Calculated properties

V2WMo2 (R-3m) by LDA -> density of states within about 0.2 eV of the Fermi level 0.594 states/eV per atom
nickel germanide Ni5Ge, (100) thin film, thickness ≈ 11 Å, Co substituted for the outermost Ni by HSE06 -> density of states within about 0.2 eV of the Fermi level 0.192 states/eV per atom, spin polarisation near the Fermi level 25.93 %, largest spin moment on one atom 2.164 μB
iron diboride, (10-10) thin film, thickness ≈ 10 Å, Mn substituted for the outermost Fe by LDA -> density of states within about 0.2 eV of the Fermi level 0.424 states/eV per atom, spin polarisation near the Fermi level -1.71 %, largest spin moment on one atom 0.279 μB
W-Mo-Ru compound WMoRu6 (P-3m1, #164), (0001) slab, 8.6 Å thick by PBEsol -> density of states within about 0.2 eV of the Fermi level 1.006 states/eV per atom
AgSn4Se5 (I4/m), (110) surface, 6.5 Å film by HSE06 -> density of states within about 0.2 eV of the Fermi level 0.331 states/eV per atom
Hf-Cu-In compound HfCu2In (Fm-3m, #225) by HSE06 -> density of states within about 0.2 eV of the Fermi level 0.255 states/eV per atom, mean Fermi velocity 9.188 10⁵ m/s
Sc2RuNi (P4/mmm), (110) surface, 6.7 Å film by LDA -> density of states within about 0.2 eV of the Fermi level 0.907 states/eV per atom
Pd6AuSb2 (C2/m), (010) surface, 8.3 Å film by rev-vdW-DF2 -> density of states within about 0.2 eV of the Fermi level 0.532 states/eV per atom
Ni4Si (I4/m), (110) surface, 7.7 Å film by r2SCAN+rVV10 -> density of states within about 0.2 eV of the Fermi level 1.201 states/eV per atom
strontium iridium oxide Sr2IrO3 (Immm, #71), (100) slab, 5.5 Å thick by PBEsol -> density of states within about 0.2 eV of the Fermi level 0.626 states/eV per atom
Pt3Cu2 (P4/m) by HISS -> density of states within about 0.2 eV of the Fermi level 0.554 states/eV per atom
Mo-Ir-Al compound MoIr3Al2 (P4/mmm, #123), (110) slab, 4.1 Å thick by PBEsol (remark: doubtful) -> density of states within about 0.2 eV of the Fermi level 0.984 states/eV per atom